Crystal; Symmetry; System; Method; DOS within ~0.2 eV of EF [states/eV per atom]
Ag5Cu3; R3m, rhombohedral; -; r²SCAN+SOC; 0.268
HfZrTi2Se8; C2/m; sheet, 2 layers; rVV10; 0.164